[r²SCAN+D3(BJ)] MgIn2SeS3 (space group P1): computed band gap = 2.23 eV
[HSE03+SOC] Cd2GeSiP4 (space group I-4): computed band gap = 1.91 eV
[hybrid DFT (HSE06)] AuAlS2 (space group P42/m): computed band gap = 4.19 eV
[DFT-PBEsol] K2BaSrI6 (space group R3): computed band gap = 4.06 eV
[HSE12s+SOC] YHfAl (space group P4/nmm): computed band gap = 0.00 eV
[AM05] 2H-silicon carbide (space group P63mc), [11-20]–[1-100] shear strain: +1.2%: computed band gap = 2.08 eV [measured: unstrained SiC (2H, P63mc): band gap 3.2 eV]
[hybrid DFT (HSE06)] GaAlBAs3 (space group Imm2): computed band gap = 1.36 eV
[HISS] aluminum diboride (space group P6/mmm), uniaxially strained by -0.5% along [0001]: computed band gap = 0.00 eV
[DFT-PBEsol] FeCd2 (space group Cmcm), same cell size and shape as FeZn2: computed band gap = 0.00 eV
[hybrid DFT (HSE06)] MgInAlO4 (space group R3m): computed band gap = 4.31 eV
[TASK] thallium niobate (space group R3m): computed band gap = 2.47 eV
[r²SCAN+D3(BJ)-ATM] Zr3B4 (space group Immm): computed band gap = 0.00 eV